{"compound": "HNMe2 adsorbed on hydroxylated monoclinic ZrO2(001), with 7.5 bridging OH per nm²", "system": "coverage 0.93 per nm², intact", "method": "HSE06-D3//r2SCAN+rVV10", "remark": "not checked against measurements", "E_ad (negative values indicate attraction to the surface) [eV]": -1.12}
{"compound": "subsurface F interstitial in NiAl(110) (Al/Ni termination)", "system": "5.7 F/nm² adlayer (4 per cell), weakest-bound atom placed in its most stable position at most 2.15 Å beneath the surface, all others adsorbed", "method": "r2SCAN+rVV10 on rescaled rev-vdW-DF2 geometries", "remark": "the same calculation in rev-vdW-DF2 missed its lab check on pure metals", "energy with respect to surface-adsorbed F [eV]": 1.89}